Computed values

Calculations on a Ti atom (in C7H13N2Ti; bonded to 2 N and 5 C, and to N of the surface) of the adsorbed product of the step N-Ti(C5H5)(NMe2)2* + NH3 → N-Ti(C5H5)(NH2)(NMe2)* + HNMe2 (earlier: TiCp(NMe2)3 binds at N-H and loses NMe2 as HNMe2) on TiN(111), with a full layer of NH in the places of the next N (coverage 1.08 per nm²) with r2SCAN+rVV10 (remark: an idealized termination; the product may have lower forms) yield a Ti-N bond length (min) of 1.93 Å, a longest Ti–N bond length of 2.00 Å, a Ti-C bond length (min) of 2.39 Å, a longest Ti–C bond length of 2.51 Å, a d(Ti–N_surf) of 1.94 Å and a perpendicular height above the outermost heavy atom of the adsorbate-free substrate of 2.1 Å.